Calculated properties

With r2SCAN+rVV10, we obtain for the (001) surface of PbBrI [Pnma] (10.6 Å film) an ionization potential of 6.7 eV.
With SOGGA, we obtain for Cl substituting for Te in monoclinic Cu2AlTeSe2 [Cm, No. 8] (1/6 substitution) a mean density of states in a window of roughly ±0.4 eV centred on E_F of 0.485 states/eV per atom.
With PBEsol+SOC, we obtain for the (110) tetragonal TiAu3Zn2 surface [P4/mmm, No. 123] (4.3 Å thin film) (remark: doubtful: it includes the strain energy of another functional's geometry) a surface energy per unit area of 1.2 J/m2.
With hybrid DFT (HSE06), we obtain for rhombohedral In3Ga2PSb4 [R3m, No. 160] a mean density of states in a window of roughly ±0.2 eV centred on E_F of 0.043 states/eV per atom.
With DFT (r2SCAN), we obtain for the (100) tetragonal Zr2InAl surface [I4/mmm, No. 139] (8.6 Å thin film) a surface energy per unit area of 1.5 J/m2.
Calculations on Al substituting for Mg (site 4 of 5) in tetragonal Mg12In3Ga [P4/mmm, No. 123] (1/48 substitution) with DFT (r2SCAN) yield a substitution energy E_sub of 0.3 eV.
With DFT (PBEsol), we obtain for Pd substituting for Cu in CuMoO4-III (1/4 substitution) (remark: not the ground state) a mean density of states in a window of roughly ±0.4 eV centred on E_F of 0.273 states/eV per atom, a spin polarization P close to the Fermi level of -14.68 %, a total spin moment m_s of the cell of 2.949 μB and a largest local spin magnetic moment μ_spin of 0.572 μB.
Calculations on a sheet of Mo2S3Te [P2/m] (1 layer) with HSE06+D3 (remark: doubtful) yield an electron affinity (EA) of 4.4 eV.
Calculations on the (001) monoclinic NaAlSe2 surface [C2/m, No. 12] (16.9 Å thin film) with TM yield an electron affinity (EA) of 3.4 eV.
Calculations on Ba2LaRuO6 [Fm-3m] with SevenNet-l3i5 (machine-learned potential) (remark: not the ground state) yield a formation enthalpy of -2.4 eV per atom.
Calculations on orthorhombic Rb8Na4BiAs3 [Imm2, No. 44] with DFT (r2SCAN) yield a Voigt–Reuss–Hill shear modulus of 8.57 GPa, a Young's modulus (Voigt–Reuss–Hill average) of 21.43 GPa, an ω_max(Γ) of the simulation cell of 159.1 cm-1, a mixing energy relative to Rb2NaBi and Rb2NaAs in the P63/mmc structure of 7.679 meV atom⁻¹, a Hill-averaged Poisson ratio of 0.251 and a longitudinal wave velocity of the polycrystalline aggregate of 2.786 km s⁻¹.
With DFT (LDA), we obtain for W substituting for Ti in L12 TiAl3 [Pm-3m, No. 221] (25% W doping) a mean density of states in a window of roughly ±0.4 eV centred on E_F of 0.641 states/eV per atom.
Calculations on Cu substituting for Si in orthorhombic Mg2SiO4 [Cmc21, No. 36] (1/6 substitution) with hybrid DFT (HSE06) yield a lattice parameter a of 2.780 Å, a unit-cell edge length b of 9.410 Å, a c-axis length of 9.362 Å, a ⟨d_NN⟩ (dopant site, 6-fold coordination) of 1.918 Å and a ΔV_atom/V_atom of 1.209 %.
Calculations on Ru substituting for Fe (site 1 of 3) in orthorhombic Fe3PtPdNi11 [Pmm2, No. 25] (1/6 substitution) with DFT (r2SCAN) yield a mean density of states in a window of roughly ±0.4 eV centred on E_F of 0.820 states/eV per atom, a spin polarization P close to the Fermi level of -63.06 %, a total spin moment m_s of the cell of 35.71 μB and a largest local spin magnetic moment μ_spin of 3.293 μB.
With DFT (PBEsol), we obtain for monoclinic Co3Ag2Al [C2/m, No. 12] a mean density of states in a window of roughly ±0.2 eV centred on E_F of 0.867 states/eV per atom, a spin polarization P close to the Fermi level of -58.67 % and a largest local spin magnetic moment μ_spin of 1.696 μB.
Calculations on tetragonal TiTa8 [I4/mmm, No. 139] with HSEsol yield a calculated band gap of 0.0 eV.